DFT results

When Hg4CdO5 (#5) is calculated with HSE06+D3, the formation energy is -0.44 eV per atom.
When Cs5Ni4O9 (#71) is calculated with DFT (r2SCAN), the density is 4.24 g/cm³, the energy above competing phases is 59 meV/atom, the cohesive energy is 3.89 eV/atom and the states at Fermi level is 0.19 per eV per atom.
When IrOsSbTe3 (#4) is calculated with DFT (r2SCAN), the formation energy is -0.29 eV per atom.
When La2CoMoO6 (#14) is calculated with r2SCAN+U, the largest atomic moment is 2.59 μB, the magnetisation is 0.00 T and the lead of parallel spins over the best other order is -14 meV per magnetic atom.